Simulation summary

Compound	Space group	Functional	Remark	Highest optical phonon frequency at Γ [cm^-1]
CdAgCa2	Fm-3m	DFT-PBEsol	without LO-TO splitting	190